{"formula": "SrSiO3", "sg": "Pm-3m", "case": "Pb substituting for Sr, 1 in 8", "xc": "PBEsol", "lattice constant a [Å]": 3.659, "mean distance from the doped site to its 12 nearest neighbours [Å]": 2.612, "change in volume per atom [%]": 0.596}
{"formula": "Ca2Pd3", "sg": "Cmce, No. 64", "xc": "PBEsol", "density of states within about 0.2 eV of the Fermi level [states/eV per atom]": 0.311, "shear modulus (Hill average) [GPa]": 29.49, "Young's modulus (Hill average) [GPa]": 78.63, "Poisson's ratio (Hill average)": 0.333, "longitudinal speed of sound in a polycrystal [km/s]": 4.278, "transverse speed of sound in a polycrystal [km/s]": 2.140}
{"formula": "Eu2O2S", "sg": "P-3m1, No. 164", "case": "(10-11) surface plane, slab thickness = 11.9 Å", "xc": "HSE06", "remark": "doubtful: it includes the strain energy of another functional's geometry", "surface energy [J/m2]": 1.59}
{"formula": "GaB3N3P", "sg": "P3m1, No. 156", "case": "(11-20) surface plane, slab thickness = 7.2 Å", "xc": "r²SCAN", "ionization potential [eV]": 4.76}